formula, symmetry, functional, formation energy [eV/atom]
Mg3Pt2PdGa3, P-62m, r²SCAN, -0.69
MgCd2ZnSe4, R3m, r²SCAN, -0.94
V6CN2, P-31m, r2SCAN+SOC, -0.94
Si2SeO3, C2, GGA-PBEsol, -2.17